{"compound": "monoclinic HfO2", "system": "carbon on the oxygen site neighboring scandium on the hafnium site, net charge +3, at the O lattice position having 3 Hf atoms 2.04 to 2.14 Å away", "method": "DFT-r2SCAN", "remark": "such values missed their lab check", "initial-state O 1s core-level binding energy shift relative to the pristine crystal for an atom 1.5 Å from the defect center [eV]": 2.94, "initial-state O 1s core-level binding energy shift relative to the pristine crystal for an atom 1.6 Å from the defect center [eV]": 3.09, "initial-state O 1s core-level binding energy shift relative to the pristine crystal for an atom 2.3 Å from the defect center [eV]": 0.89, "initial-state O 1s core-level binding energy shift relative to the pristine crystal for an atom 2.7 Å from the defect center [eV]": 0.61, "initial-state ΔE_B(O 1s), defective minus perfect crystal, for a single atom 3.0 Å from the defect centre (lower signed value of 2 site types there) [eV]": 0.55, "initial-state chemical shift of the oxygen 1s binding energy, referenced to the perfect lattice, for the atom with the higher value of 2 distinct kinds lying 3.0 Å from the centre of the defect [eV]": 1.08}